DFT results

crystal; case; method; remark; result
O₂Si-back-bonded Si dangling bond near the SiO2/Si(111) interface; z = 1.4 Å into amorphous SiO2, with z = 0 at interface 1; HSE06; "one site in one model; this method missed its lab check"; "transition level above valence band of Si (+1/0) 0.64 eV; transition level below conduction band of Si (+1/0) 0.49 eV; transition level above valence band of amorphous SiO2 (+1/0) 4.15 eV; transition level below conduction band of amorphous SiO2 (+1/0) 3.32 eV"
Si3N4/Si(111) interface with a nearby nitrogen vacancy; 3.6 Å from interface 2 in a-Si3N4, coordinated by 3 Si; HISS; "one site in one model; one charge is only metastable; the glass itself may hold the carrier; includes a wider rearrangement of the stack; its rebonding leaves an atom further out short of a bond; not converged with the cell's size; the same calculation in HSE06 missed its lab check"; transition level above valence band of Si (+1/-1) 1.45 eV
an O vacancy near the interface of HfO2/SiO2 on Si(001); 0.1 Å into the amorphous SiO2 from interface 2, the first interface of SiO2 with HfO2, at a site bonded to 2 Hf + 1 Si; HISS; "one site in one model; not converged with the cell's size; the same calculation in HSE06 missed its lab check"; transition level above valence band of Si (+2/0) 0.50 eV
an O vacancy near the interface of Al2O3 on Si(001); 3.8 Å into the amorphous Al2O3 from interface 2, the lower (001) face of Si against Al2O3, at a site bonded to 3 Al; TASK; "one site in one model; includes a wider rearrangement of the stack; not converged with the cell's size; an unsure charge correction; a lower structure may be missing; the same calculation in HSE06 missed its lab check"; transition level above valence band of Si (+2/0) 0.45 eV
HfO2/Si(001) interface with a nearby oxygen vacancy; 2.7 Å inside amorphous HfO2 from interface 1 between HfO2 and the upper (001) surface of Si, 3-fold Hf-coordinated site; r²SCAN; "one site in one model; one charge is only metastable; a nearby site is lower; a lower state of another sort isn't counted; not converged with the cell's size; a lower structure may be missing; the same calculation in HSE06 missed its lab check"; "transition level above valence band of Si (+2/+1) 1.32 eV; transition level above valence band of Si (+2/0) 1.19 eV"
H_i near the interfaces of the ZrO2/SiO2/Si(001) stack; 1.0 Å into the Si from interface 1, the upper (001) face of Si against SiO2, bonded to 2 Si at charge +1, bonded to 1 Zr at charge -1; TASK; "one site in one model; a metastable level in HSE06; a lower state of another sort isn't counted; the same calculation in HSE06 missed its lab check"; transition level above valence band of Si (+1/0) 0.95 eV
a regular Si-Si bond near the interface of Si4O5N2 on Si(001); 1.0 Å into the Si from interface 1; HISS; "one site in one model; one charge is only metastable; the same calculation in HSE06 missed its lab check"; transition level above valence band of Si (+2/0) -0.54 eV
Si2N2O on Si(001); Si dangling bond (backed by three Si, a centre of the Pb family) near the interface, 0.9 Å into the Si from interface 1; HISS; "one site in one model; the same calculation in HSE06 failed its lab check"; "transition level above valence band of Si (+1/0) 0.19 eV; transition level above valence band of Si (0/-1) 1.40 eV"
O vacancy near the interface of Hf0.5Zr0.5O2/SiO2 on the Si(001) substrate; 4.7 Å into the amorphous Hf0.5Zr0.5O2 from interface 3, the second interface of SiO2 with Hf0.5Zr0.5O2, at a site bonded to 2 Hf + 1 Zr; r²SCAN; "one site in one model; the glass itself may hold the carrier; includes a wider rearrangement of the stack; not converged with the cell's size; a lower structure may be missing; the same calculation in HSE06 missed its lab check"; transition level above valence band of Si (+2/0) 0.72 eV
V_Si near the interface of Si0.75Ge0.25 grown pseudomorphically on Si(001); in Si0.75Ge0.25, 4.8 Å from interface 1, bonded to 4 Si atoms; HSE06; "one site in one model; a nearby site is lower; a lower state of another sort isn't counted; includes a wider rearrangement of the stack; this method missed its lab check"; "transition level above valence band of Si (-1/-2) 0.92 eV; transition level below conduction band of Si (-1/-2) 0.20 eV"